Computed values

r²SCAN predicts that BaAlGe (P-6m2, no. 187) (remark: doubtful: the smearing may have much effect on the result) has a lowest optical phonon frequency at Γ (imaginary shown as negative) of 55.77 cm-1.

DFT-LDA gives HZO (HfZrO4) (P-4m2, no. 115) (-1.5% (001) biaxial strain) a lowest optical phonon frequency at Γ (imaginary shown as negative) of 132.0 cm-1.

PET-OMat-S (machine-learned potential) predicts that thorium monosilicide (ThSi) (P63/mmc, no. 194) has a lowest optical phonon frequency at Γ (imaginary shown as negative) of 61.58 cm-1.

MACE-MPA-0 (machine-learned potential) predicts that zirconium titanate (ZrTiO4) (C2/m, no. 12) has a lowest optical phonon frequency at Γ (imaginary shown as negative) of 74.73 cm-1.

MACE-MPA-0 (machine-learned potential) gives Yb2SnTiO6 (P4/mmm, no. 123) a lowest optical phonon frequency at Γ (imaginary shown as negative) of -166.0 cm-1.

PBE+D3(BJ) gives 2H-tin disulfide (-1% strain applied along the [11-20] axis) a lowest optical phonon frequency at Γ (imaginary shown as negative) of 198.3 cm-1, an average electronic part of the relative permittivity of 8.297 and a n_avg (long-wavelength limit, mean over directions) of 2.881. In the lab, unstrained SnS2 (P-3m1) shows an electronic permittivity of 5.7 (along c, infrared reflectivity) and a refractive index of 2.85 (at 589 nm, middle principal value).

r²SCAN predicts that Sc4In3N7 (C2/m, no. 12) (+2% strain applied along the [010] axis) has a lowest optical phonon frequency at Γ (imaginary shown as negative) of 142.5 cm-1, an average electronic part of the relative permittivity of 8.422 and a n_avg (long-wavelength limit, mean over directions) of 2.902.

SevenNet-0 (machine-learned potential) gives LiAgCuTe2 (C2/m, no. 12) (remark: doubtful: it relaxed to a cell whose proportions differ from the given one's by over 8%) a lowest optical phonon frequency at Γ (imaginary shown as negative) of -36.67 cm-1.

GGA-PBEsol predicts that 3R-calcium disilicide (+1.2% (0001) biaxial strain) has a lowest optical phonon frequency at Γ (imaginary shown as negative) of 167.2 cm-1.

PET-OMat-S+D3(BJ) (machine-learned potential) gives Hf2ZrTiS8 (P2/m) (+1.5% uniaxial strain along [010]) a lowest optical phonon frequency at Γ (imaginary shown as negative) of -51.77 cm-1.

GGA-PBE predicts that MgZnSe2 (P3m1, no. 156) (ε = +1% along [1-100], all other strain components zero) has a lowest optical phonon frequency at Γ (imaginary shown as negative) of 53.26 cm-1, an average electronic part of the relative permittivity of 5.885 and a n_avg (long-wavelength limit, mean over directions) of 2.426.

DFT-LDA predicts that MoGeO4 (Cmmm) has a lowest optical phonon frequency at Γ (imaginary shown as negative) of 99.66 cm-1.

PBE+D3(BJ) predicts that ZnHgI4 (P-4m2, no. 115) (ε = -2.4% along [100], all other strain components zero) has a lowest optical phonon frequency at Γ (imaginary shown as negative) of 12.45 cm-1 and an average electronic part of the relative permittivity of 5.501.

PET-OMat-S (machine-learned potential) gives antifluorite Na2S (Fm-3m) (-0.8% biaxial strain in the (001) plane) a lowest optical phonon frequency at Γ (imaginary shown as negative) of 178.6 cm-1.

PW91 predicts that HfNiSi (F-43m) (-2.25% biaxial strain in the (001) plane) has a lowest optical phonon frequency at Γ (imaginary shown as negative) of 242.7 cm-1.

GGA-PBEsol predicts that ScPb2SbO6 (P4/mmm, no. 123) has a lowest optical phonon frequency at Γ (imaginary shown as negative) of -140.6 cm-1.

PET-OMat-S (machine-learned potential) gives PbCu2 (I4/mmm, no. 139) a lowest optical phonon frequency at Γ (imaginary shown as negative) of 53.39 cm-1.

GGA-PBE gives MgZnO2 (R-3m, no. 166) (+0.75% (0001) biaxial strain) a lowest optical phonon frequency at Γ (imaginary shown as negative) of 146.5 cm-1.

PET-OMat-S (machine-learned potential) predicts that Ti3Hf2Zr3Si8 (Pmm2) has a lowest optical phonon frequency at Γ (imaginary shown as negative) of -85.03 cm-1.

MACE-MPA-0 (machine-learned potential) gives Mo2MnFe (P4/mmm, no. 123) a lowest optical phonon frequency at Γ (imaginary shown as negative) of 108.8 cm-1.

PET-OMAD-S (machine-learned potential) predicts that w-BN (P63mc) (-3% biaxial strain in the (10-10) plane) has a lowest optical phonon frequency at Γ (imaginary shown as negative) of 438.3 cm-1.

PBE+D3(BJ) predicts that tantalum nickel sulfide (Ta2NiS5) (Cmcm, no. 63) ((010)-plane biaxial strain: +1%, cell clamped out of plane) (remark: doubtful: the k-mesh, or the interpolation on it, may be too coarse) has a lowest optical phonon frequency at Γ (imaginary shown as negative) of -181.9 cm-1.

GGA-PBEsol predicts that Heusler Rh2CuSn (Fm-3m) has a lowest optical phonon frequency at Γ (imaginary shown as negative) of 164.9 cm-1.

GGA-PBE gives an atomically thin sheet of germanium selenide (GeSe) a lowest optical phonon frequency at Γ (imaginary shown as negative) of 73.42 cm-1.